DFT results

Q: What does Boltzmann equation in r²SCAN+U, with Cr's mass set to 27 give for MgAlCrO₄ spinel (Imma, orthorhombic) (temperature: 600, mass of: Cr, mass: 27.0) (remark: without scattering by spins)?
A: The orientation-averaged phonon thermal conductivity at 600 K from the Boltzmann transport equation using r²SCAN+U and a modified mass for one element is 18.33 W/mK, the largest principal value of the r2SCAN+U BTE lattice thermal conductivity tensor at 600 K after mass substitution on one element is 19.12 W/mK, the lattice thermal conductivity along the least conductive direction at 600 K (BTE, r2SCAN+U, atomic mass of one element modified) is 17.15 W/mK, the κL,max/κL,min at 600 K with the mass of one element modified (r²SCAN+U, BTE) is 1.11, the mean lattice thermal conductivity κl at 600 K with all elements monoisotopic and one assigned a different mass (Boltzmann transport, r2SCAN with a Hubbard U) is 18.46 W/mK and the a-axis phonon thermal conductivity κph at T = 600 K (Boltzmann transport, r2SCAN with Hubbard U, one element's mass artificially changed) is 17.15 W/mK.

Q: What does Boltzmann equation in r²SCAN+U, with Ge's mass set to 180.9 give for spinel nickel orthogermanate (temperature: 600, mass of: Ge, mass: 180.9) (remark: without scattering by spins)?
A: The orientation-averaged phonon thermal conductivity at 600 K from the Boltzmann transport equation using r²SCAN+U and a modified mass for one element is 14.54 W/mK, the largest principal value of the r2SCAN+U BTE lattice thermal conductivity tensor at 600 K after mass substitution on one element is 14.54 W/mK, the lattice thermal conductivity along the least conductive direction at 600 K (BTE, r2SCAN+U, atomic mass of one element modified) is 14.54 W/mK, the κL,max/κL,min at 600 K with the mass of one element modified (r²SCAN+U, BTE) is 1.00, the mean lattice thermal conductivity κl at 600 K with all elements monoisotopic and one assigned a different mass (Boltzmann transport, r2SCAN with a Hubbard U) is 14.94 W/mK and the a-axis phonon thermal conductivity κph at T = 600 K (Boltzmann transport, r2SCAN with Hubbard U, one element's mass artificially changed) is 14.54 W/mK.